Relaxed structures from a DFT study of Cu on Ga's site at the threading edge (a-type) dislocation in GaN (P63mc)

They can include metastable forms and reference structures, such as a clean host or a free molecule. Learned potentials proposed many of the starting structures, and made any amorphous part.

The defect in the dipole's cell (CuGa339N340, charge -2), relaxed in r2SCAN:
680
Lattice="27.1054 0 -0.0001 1.511 27.6512 -0.0001 0 0 10.3674" pbc="T T T"
Ga 22.861 1.601 -0.001
Ga 4.121 4.734 0.002
Ga 7.867 4.75 0.002
Ga 19.522 7.008 0
Ga 22.718 7.032 0
Ga 16.336 7.07 0
Ga 10.043 7.399 -0.001
Ga 17.974 9.806 0.003
Ga 21.073 9.773 0.003
Ga 14.912 9.942 0.003
Ga 24.163 9.852 0.003
Ga 27.193 10.047 0.003
Ga 11.896 10.129 0.004
Ga 8.969 10.414 -0.001
Ga 19.519 12.547 0.002
Ga 22.577 12.57 0.002
Ga 16.497 12.694 0.001
Ga 25.585 12.768 0
Ga 13.501 12.894 0.002
Ga 1.442 13.057 0.001
Ga 10.527 13.122 0.003
Ga 4.451 13.265 0.002
Ga 7.514 13.285 0.003
Ga 15.076 15.66 -0.001
Ga 12.08 15.861 0.002
Ga 2.894 15.972 0.002
Ga 9.046 16.013 0.004
Ga 5.968 16.054 0.003
Ga 13.697 18.603 -0.001
Ga 1.271 18.682 -0.001
Ga 10.622 18.745 0.002
Ga 4.377 18.794 0.001
Ga 7.506 18.814 0.002
Cu 21.56 23.653 0.31
N 17.977 9.815 1.948
N 21.077 9.779 1.947
N 24.169 9.859 1.947
N 11.877 10.143 1.949
N 27.211 10.055 1.946
N 3.035 10.376 1.927
N 8.942 10.417 1.929
N 5.988 10.649 1.905
N 19.525 12.56 1.937
N 22.572 12.582 1.936
N 16.502 12.702 1.943
N 25.581 12.775 1.94
N 13.507 12.911 1.947
N 1.436 13.065 1.939
N 10.531 13.133 1.942
N 4.438 13.291 1.933
N 7.526 13.312 1.934
N 21.035 15.294 1.916
N 18.045 15.427 1.929
N 24.022 15.471 1.928
N 15.079 15.678 1.943
N 26.976 15.778 1.939
N 12.084 15.876 1.944
N 2.887 15.987 1.94
N 9.056 16.028 1.943
N 5.97 16.066 1.942
N 19.57 18.108 1.899
N 22.487 18.125 1.898
N 16.684 18.431 1.936
N 25.37 18.491 1.933
N 13.678 18.616 1.942
N 1.29 18.691 1.94
N 4.385 18.798 1.945
N 7.509 18.818 1.947
N 10.618 18.754 1.946
N 18.575 21.148 1.927
N 23.477 21.168 1.922
N 15.476 21.296 1.94
N 26.592 21.339 1.937
N 12.305 21.445 1.949
N 2.686 21.482 1.947
N 19.521 1.529 1.964
N 16.183 1.592 1.967
N 22.867 1.581 1.967
N 26.259 1.733 1.963
N 12.809 1.75 1.965
N 2.564 1.915 1.966
N 9.417 1.929 1.967
N 5.994 2.091 1.973
N 17.88 4.277 1.962
N 21.165 4.264 1.962
N 24.477 4.34 1.963
N 14.582 4.374 1.963
N 0.734 4.5 1.965
N 11.239 4.538 1.966
N 4.169 4.711 1.973
N 7.816 4.729 1.974
N 19.524 7.008 1.956
N 22.733 7.031 1.956
N 16.322 7.073 1.957
N 25.956 7.147 1.957
N 13.119 7.213 1.959
N 2.093 7.363 1.955
N 9.891 7.414 1.956
N 5.211 7.797 1.955
N 6.78 7.807 1.956
N 14.905 9.953 1.95
N 5.9 21.55 1.951
N 9.109 21.536 1.952
N 17.477 23.886 1.963
N 24.594 23.9 1.96
N 14.113 24.065 1.957
N 27.976 24.084 1.954
N 4.206 24.225 1.956
N 10.797 24.212 1.958
N 7.505 24.27 1.958
N 19.337 26.465 1.97
N 22.723 26.466 1.976
N 15.924 26.642 1.962
N 26.156 26.644 1.96
N 2.452 26.819 1.96
N 12.543 26.819 1.961
N 5.833 26.971 1.964
N 9.175 26.971 1.964
N 20.99 23.643 2.188
Ga 19.913 19.949 2.476
Ga 22.139 19.963 2.473
Ga 17.847 0.657 2.587
Ga 21.194 0.658 2.591
Ga 14.471 0.821 2.592
Ga 24.586 0.82 2.591
Ga 0.888 1 2.592
Ga 11.084 1.002 2.592
Ga 4.308 1.172 2.59
Ga 7.68 1.173 2.59
Ga 16.217 3.429 2.593
Ga 19.52 3.366 2.592
Ga 22.831 3.416 2.594
Ga 12.881 3.585 2.593
Ga 26.185 3.564 2.593
Ga 2.482 3.751 2.597
Ga 9.499 3.768 2.597
Ga 5.995 3.967 2.598
Ga 17.909 6.114 2.594
Ga 21.134 6.1 2.594
Ga 14.686 6.212 2.594
Ga 24.373 6.175 2.594
Ga 0.527 6.332 2.593
Ga 11.45 6.375 2.594
Ga 3.817 6.531 2.595
Ga 8.175 6.552 2.596
Ga 19.519 8.845 2.596
Ga 16.403 8.913 2.597
Ga 22.648 8.867 2.596
Ga 25.755 8.981 2.598
Ga 13.324 9.055 2.598
Ga 1.699 9.187 2.599
Ga 10.292 9.244 2.6
Ga 4.61 9.552 2.594
Ga 7.378 9.569 2.593
Ga 17.98 11.649 2.595
Ga 21.056 11.61 2.594
Ga 24.129 11.692 2.594
Ga 14.946 11.797 2.596
Ga 27.149 11.897 2.594
Ga 11.946 11.995 2.596
Ga 3.006 12.197 2.595
Ga 8.973 12.239 2.596
Ga 5.987 12.405 2.596
Ga 19.511 14.382 2.588
Ga 22.572 14.404 2.588
Ga 16.5 14.54 2.591
Ga 25.579 14.61 2.589
Ga 13.524 14.763 2.593
Ga 1.436 14.898 2.593
Ga 10.529 14.967 2.595
Ga 4.445 15.097 2.596
Ga 7.506 15.118 2.597
Ga 21.034 17.1 2.567
Ga 18.057 17.255 2.58
Ga 24.011 17.297 2.579
Ga 15.129 17.531 2.59
Ga 26.936 17.62 2.588
Ga 12.114 17.717 2.592
Ga 2.86 17.813 2.592
Ga 5.951 17.889 2.594
Ga 9.051 17.854 2.594
Ga 16.98 20.268 2.575
Ga 25.082 20.319 2.573
Ga 13.857 20.454 2.581
Ga 28.222 20.52 2.581
Ga 4.307 20.628 2.587
Ga 7.503 20.649 2.589
Ga 10.69 20.587 2.587
Ga 19.171 22.93 2.564
Ga 22.865 22.945 2.555
Ga 15.757 23.122 2.574
Ga 26.321 23.16 2.574
Ga 2.565 23.313 2.583
Ga 12.428 23.279 2.584
Ga 5.865 23.384 2.587
Ga 9.141 23.372 2.587
Ga 21.017 25.53 2.595
Ga 17.598 25.71 2.579
Ga 24.469 25.724 2.578
Ga 14.204 25.895 2.586
Ga 27.886 25.912 2.584
Ga 4.168 26.064 2.587
Ga 7.505 26.112 2.588
Ga 10.835 26.052 2.587
N 17.912 6.125 4.548
N 21.128 6.112 4.548
N 14.709 6.216 4.547
N 24.35 6.183 4.547
N 0.448 6.326 4.543
N 11.533 6.365 4.544
N 3.561 6.492 4.524
N 8.436 6.511 4.525
N 19.516 8.841 4.541
N 16.403 8.904 4.541
N 22.643 8.862 4.54
N 13.341 9.04 4.541
N 25.741 8.97 4.538
N 1.661 9.168 4.535
N 10.332 9.222 4.537
N 4.538 9.538 4.506
N 7.453 9.554 4.506
N 17.968 11.63 4.534
N 21.056 11.594 4.533
N 24.139 11.674 4.533
N 14.938 11.78 4.538
N 27.157 11.881 4.535
N 11.941 11.974 4.539
N 3.003 12.191 4.526
N 8.978 12.232 4.528
N 5.989 12.369 4.516
N 19.499 14.349 4.52
N 22.587 14.371 4.519
N 16.492 14.524 4.53
N 25.589 14.596 4.528
N 13.514 14.741 4.538
N 1.445 14.885 4.532
N 10.521 14.953 4.536
N 4.453 15.079 4.53
N 7.499 15.099 4.532
N 21.037 17.017 4.485
N 18.082 17.245 4.511
N 23.991 17.289 4.509
N 15.141 17.51 4.534
N 26.925 17.605 4.531
N 12.114 17.702 4.539
N 2.859 17.801 4.535
N 9.046 17.843 4.539
N 5.949 17.88 4.538
N 20.243 19.861 4.528
N 21.816 19.871 4.526
N 17.115 20.243 4.533
N 24.95 20.299 4.53
N 13.892 20.444 4.542
N 28.187 20.515 4.54
N 4.298 20.629 4.543
N 10.696 20.584 4.544
N 7.501 20.65 4.544
N 15.757 23.125 4.545
N 26.322 23.167 4.543
N 2.567 23.327 4.546
N 12.424 23.29 4.549
N 5.865 23.398 4.548
N 9.139 23.383 4.549
N 17.592 25.747 4.55
N 24.479 25.764 4.547
N 27.892 25.942 4.549
N 17.841 0.703 4.558
N 21.201 0.706 4.56
N 14.464 0.854 4.556
N 24.592 0.857 4.555
N 0.891 1.032 4.556
N 11.08 1.03 4.557
N 4.314 1.206 4.561
N 7.673 1.206 4.561
N 19.519 3.395 4.555
N 22.832 3.445 4.555
N 16.215 3.455 4.555
N 12.886 3.604 4.555
N 26.18 3.588 4.554
N 2.471 3.768 4.561
N 9.51 3.781 4.562
N 5.995 4.029 4.574
N 19.169 22.941 4.562
N 22.893 22.963 4.554
N 21.03 25.611 4.587
N 14.197 25.92 4.552
N 4.174 26.091 4.553
N 7.504 26.133 4.553
N 10.827 26.077 4.554
Ga 4.884 7.713 5.09
Ga 7.11 7.729 5.091
Ga 19.52 1.54 5.186
Ga 16.191 1.604 5.185
Ga 22.857 1.597 5.185
Ga 12.822 1.764 5.183
Ga 26.246 1.751 5.183
Ga 2.554 1.933 5.182
Ga 9.427 1.944 5.183
Ga 5.995 2.119 5.18
Ga 17.883 4.283 5.184
Ga 21.16 4.272 5.184
Ga 14.594 4.38 5.182
Ga 24.463 4.35 5.182
Ga 0.709 4.508 5.179
Ga 11.264 4.542 5.179
Ga 4.12 4.733 5.185
Ga 7.867 4.75 5.186
Ga 19.522 7.009 5.184
Ga 22.718 7.032 5.184
Ga 16.336 7.071 5.184
Ga 25.908 7.146 5.182
Ga 13.168 7.207 5.182
Ga 1.944 7.352 5.182
Ga 10.043 7.399 5.183
Ga 17.974 9.807 5.187
Ga 21.073 9.773 5.186
Ga 14.912 9.943 5.187
Ga 24.163 9.852 5.187
Ga 27.192 10.046 5.187
Ga 11.896 10.129 5.187
Ga 3.011 10.375 5.182
Ga 8.969 10.414 5.183
Ga 5.989 10.574 5.172
Ga 19.519 12.548 5.185
Ga 22.577 12.571 5.185
Ga 16.498 12.696 5.185
Ga 25.585 12.769 5.184
Ga 13.502 12.896 5.186
Ga 1.442 13.058 5.184
Ga 10.528 13.123 5.187
Ga 4.45 13.265 5.186
Ga 7.514 13.285 5.186
Ga 21.036 15.267 5.179
Ga 18.053 15.43 5.18
Ga 24.015 15.475 5.18
Ga 15.08 15.666 5.183
Ga 26.977 15.77 5.182
Ga 12.081 15.863 5.186
Ga 2.893 15.974 5.186
Ga 9.047 16.014 5.188
Ga 5.968 16.055 5.187
Ga 19.647 18.108 5.172
Ga 22.413 18.125 5.172
Ga 16.732 18.422 5.181
Ga 25.326 18.484 5.179
Ga 13.701 18.606 5.184
Ga 1.268 18.685 5.183
Ga 10.624 18.746 5.186
Ga 4.376 18.795 5.185
Ga 7.506 18.814 5.186
Ga 18.843 21.125 5.173
Ga 23.214 21.148 5.164
Ga 15.573 21.288 5.176
Ga 26.5 21.335 5.173
Ga 12.337 21.446 5.18
Ga 2.654 21.488 5.178
Ga 9.116 21.54 5.182
Ga 5.891 21.556 5.182
Ga 21.024 23.709 5.165
Ga 17.517 23.896 5.177
Ga 24.552 23.916 5.168
Ga 14.139 24.074 5.177
Ga 27.951 24.1 5.175
Ga 4.198 24.242 5.179
Ga 10.805 24.226 5.18
Ga 7.505 24.283 5.18
Ga 19.345 26.488 5.195
Ga 22.717 26.49 5.192
Ga 15.944 26.655 5.182
Ga 26.136 26.662 5.18
Ga 2.441 26.841 5.18
Ga 12.554 26.835 5.181
Ga 5.834 26.992 5.18
Ga 9.175 26.99 5.18
N 16.186 1.587 7.149
N 22.865 1.577 7.149
N 26.259 1.733 7.146
N 12.809 1.75 7.148
N 2.564 1.915 7.149
N 17.881 4.275 7.146
N 21.165 4.262 7.146
N 24.476 4.338 7.146
N 14.583 4.372 7.147
N 0.734 4.5 7.148
N 11.239 4.538 7.149
N 19.524 7.008 7.14
N 22.733 7.03 7.14
N 16.323 7.072 7.141
N 25.956 7.147 7.14
N 13.119 7.213 7.142
N 2.093 7.363 7.138
N 9.891 7.413 7.14
N 5.211 7.797 7.139
N 6.78 7.807 7.14
N 17.977 9.814 7.132
N 21.077 9.779 7.131
N 24.169 9.859 7.131
N 14.906 9.952 7.134
N 11.877 10.143 7.132
N 27.21 10.054 7.129
N 3.035 10.376 7.111
N 8.942 10.417 7.112
N 5.988 10.649 7.089
N 19.525 12.56 7.121
N 22.572 12.582 7.12
N 16.502 12.702 7.126
N 25.581 12.775 7.123
N 13.507 12.911 7.13
N 1.436 13.065 7.123
N 10.531 13.133 7.125
N 4.438 13.291 7.117
N 7.526 13.312 7.118
N 21.036 15.294 7.1
N 18.045 15.427 7.113
N 24.022 15.472 7.111
N 15.079 15.678 7.126
N 26.976 15.779 7.122
N 12.084 15.875 7.128
N 2.887 15.987 7.124
N 9.056 16.028 7.127
N 5.969 16.066 7.126
N 19.571 18.108 7.085
N 22.486 18.127 7.084
N 16.684 18.432 7.116
N 25.369 18.493 7.114
N 13.677 18.616 7.126
N 1.289 18.691 7.123
N 4.385 18.798 7.128
N 7.509 18.818 7.13
N 10.618 18.754 7.13
N 18.571 21.136 7.088
N 23.476 21.162 7.086
N 15.478 21.295 7.126
N 26.59 21.338 7.123
N 12.305 21.445 7.132
N 2.685 21.481 7.131
N 5.9 21.549 7.135
N 9.109 21.536 7.135
N 21.034 23.627 7.147
N 17.469 23.891 7.126
N 24.597 23.907 7.121
N 14.113 24.064 7.136
N 27.975 24.084 7.134
N 4.206 24.225 7.139
N 10.797 24.212 7.14
N 7.505 24.27 7.141
N 15.921 26.641 7.146
N 26.161 26.643 7.143
N 2.453 26.819 7.143
N 12.542 26.818 7.145
N 5.833 26.971 7.147
N 9.175 26.971 7.148
N 19.521 1.522 7.151
N 9.417 1.929 7.15
N 5.994 2.091 7.157
N 4.169 4.711 7.157
N 7.816 4.729 7.158
N 19.33 26.452 7.155
N 22.738 26.456 7.151
Ga 19.91 19.949 7.674
Ga 22.138 19.967 7.666
Ga 17.85 0.645 7.79
Ga 21.194 0.647 7.788
Ga 14.471 0.82 7.777
Ga 24.587 0.821 7.775
Ga 0.889 1 7.775
Ga 11.084 1.002 7.776
Ga 4.308 1.172 7.773
Ga 7.679 1.173 7.773
Ga 16.218 3.426 7.779
Ga 19.52 3.361 7.78
Ga 22.83 3.414 7.778
Ga 12.882 3.584 7.777
Ga 26.185 3.564 7.777
Ga 2.482 3.751 7.781
Ga 9.499 3.768 7.781
Ga 5.995 3.967 7.781
Ga 17.909 6.113 7.779
Ga 21.134 6.098 7.779
Ga 14.687 6.211 7.778
Ga 24.372 6.174 7.778
Ga 0.527 6.332 7.777
Ga 11.45 6.375 7.777
Ga 3.817 6.531 7.778
Ga 8.175 6.552 7.78
Ga 19.519 8.844 7.78
Ga 16.403 8.912 7.781
Ga 22.648 8.866 7.78
Ga 25.755 8.981 7.781
Ga 13.325 9.054 7.782
Ga 1.698 9.187 7.783
Ga 10.292 9.244 7.784
Ga 4.61 9.552 7.777
Ga 7.378 9.568 7.777
Ga 17.98 11.648 7.779
Ga 21.056 11.609 7.777
Ga 24.129 11.692 7.778
Ga 14.946 11.797 7.779
Ga 27.149 11.897 7.778
Ga 11.946 11.995 7.779
Ga 3.006 12.197 7.778
Ga 8.973 12.239 7.779
Ga 5.987 12.405 7.779
Ga 19.511 14.382 7.772
Ga 22.572 14.404 7.772
Ga 16.5 14.54 7.774
Ga 25.579 14.61 7.773
Ga 13.524 14.763 7.776
Ga 1.436 14.898 7.776
Ga 10.529 14.967 7.778
Ga 4.445 15.097 7.78
Ga 7.506 15.118 7.78
Ga 21.034 17.1 7.753
Ga 18.057 17.255 7.765
Ga 24.01 17.298 7.764
Ga 15.129 17.531 7.772
Ga 26.935 17.62 7.772
Ga 12.114 17.717 7.776
Ga 2.86 17.813 7.776
Ga 5.951 17.889 7.777
Ga 9.051 17.854 7.778
Ga 16.979 20.264 7.771
Ga 25.08 20.317 7.765
Ga 13.856 20.453 7.767
Ga 28.222 20.52 7.766
Ga 4.307 20.628 7.771
Ga 7.503 20.649 7.773
Ga 10.689 20.587 7.771
Ga 19.119 22.907 7.811
Ga 22.923 22.937 7.76
Ga 15.751 23.122 7.767
Ga 26.325 23.16 7.759
Ga 2.566 23.312 7.765
Ga 12.427 23.279 7.767
Ga 5.865 23.384 7.77
Ga 9.141 23.372 7.77
Ga 21.033 25.505 7.831
Ga 17.593 25.707 7.779
Ga 24.479 25.724 7.774
Ga 14.202 25.894 7.772
Ga 27.889 25.912 7.77
Ga 4.168 26.063 7.77
Ga 7.505 26.112 7.771
Ga 10.834 26.052 7.771
N 17.83 0.707 9.749
N 21.219 0.719 9.748
N 14.46 0.856 9.74
N 24.598 0.862 9.738
N 0.894 1.035 9.739
N 11.078 1.032 9.74
N 4.314 1.208 9.744
N 7.672 1.207 9.745
N 19.52 3.393 9.74
N 16.211 3.458 9.739
N 22.837 3.451 9.738
N 12.884 3.605 9.739
N 26.183 3.59 9.738
N 2.473 3.769 9.745
N 9.509 3.782 9.746
N 17.912 6.124 9.732
N 21.128 6.112 9.732
N 14.708 6.217 9.731
N 24.351 6.186 9.73
N 0.449 6.327 9.727
N 11.532 6.365 9.728
N 3.562 6.492 9.708
N 8.436 6.511 9.709
N 19.516 8.84 9.725
N 16.403 8.903 9.725
N 22.643 8.862 9.724
N 13.34 9.04 9.724
N 25.741 8.971 9.722
N 1.662 9.168 9.718
N 10.332 9.222 9.72
N 4.539 9.538 9.689
N 7.452 9.554 9.69
N 17.968 11.629 9.718
N 21.056 11.593 9.717
N 24.139 11.673 9.717
N 14.938 11.778 9.721
N 27.157 11.88 9.718
N 11.94 11.973 9.723
N 3.004 12.19 9.71
N 8.978 12.231 9.712
N 5.989 12.368 9.7
N 19.499 14.348 9.704
N 22.587 14.37 9.703
N 16.492 14.522 9.714
N 25.589 14.595 9.712
N 13.511 14.737 9.721
N 1.447 14.882 9.715
N 10.519 14.952 9.719
N 4.454 15.078 9.714
N 7.499 15.099 9.715
N 21.036 17.017 9.669
N 18.079 17.24 9.695
N 23.992 17.286 9.693
N 15.132 17.499 9.717
N 26.931 17.597 9.714
N 12.11 17.699 9.722
N 2.861 17.799 9.719
N 9.045 17.842 9.722
N 5.949 17.879 9.721
N 20.238 19.865 9.717
N 21.819 19.876 9.714
N 17.085 20.211 9.724
N 24.97 20.279 9.719
N 13.88 20.439 9.726
N 28.196 20.511 9.723
N 4.301 20.628 9.726
N 7.5 20.649 9.728
N 10.691 20.583 9.728
N 18.944 22.876 9.688
N 23.097 22.92 9.663
N 15.698 23.127 9.731
N 26.368 23.169 9.725
N 2.58 23.327 9.729
N 12.406 23.29 9.731
N 5.867 23.397 9.731
N 9.134 23.383 9.732
N 17.582 25.746 9.742
N 21.05 25.683 9.733
N 24.497 25.768 9.738
N 14.189 25.923 9.737
N 27.9 25.945 9.734
N 4.177 26.093 9.736
N 7.504 26.134 9.737
N 10.824 26.079 9.738
N 5.995 4.029 9.758
Ga 4.884 7.713 10.273
Ga 7.11 7.729 10.275
Ga 17.484 23.876 10.35
Ga 19.521 1.529 10.361
Ga 16.191 1.602 10.366
Ga 12.821 1.765 10.366
Ga 26.248 1.754 10.366
Ga 2.555 1.935 10.366
Ga 9.426 1.945 10.366
Ga 5.995 2.12 10.363
Ga 17.883 4.281 10.366
Ga 21.161 4.27 10.366
Ga 14.593 4.381 10.365
Ga 24.466 4.353 10.365
Ga 0.71 4.509 10.363
Ga 11.264 4.542 10.363
Ga 25.909 7.147 10.366
Ga 13.168 7.207 10.365
Ga 1.945 7.353 10.366
Ga 3.011 10.375 10.366
Ga 5.989 10.573 10.355
Ga 21.036 15.268 10.363
Ga 18.053 15.428 10.364
Ga 24.015 15.474 10.363
Ga 26.979 15.766 10.366
Ga 19.644 18.111 10.352
Ga 22.414 18.128 10.352
Ga 16.72 18.41 10.365
Ga 25.334 18.476 10.363
Ga 18.82 21.142 10.354
Ga 23.227 21.159 10.353
Ga 15.563 21.286 10.352
Ga 26.508 21.333 10.352
Ga 12.332 21.446 10.362
Ga 2.658 21.488 10.362
Ga 9.114 21.54 10.366
Ga 5.892 21.556 10.365
Ga 24.6 23.911 10.353
Ga 14.116 24.075 10.361
Ga 27.971 24.102 10.359
Ga 4.203 24.243 10.363
Ga 10.798 24.227 10.364
Ga 7.504 24.284 10.364
Ga 19.385 26.448 10.355
Ga 22.696 26.472 10.36
Ga 15.945 26.655 10.363
Ga 26.14 26.666 10.363
Ga 2.444 26.843 10.364
Ga 12.552 26.838 10.365
Ga 5.835 26.994 10.364
Ga 9.174 26.992 10.364
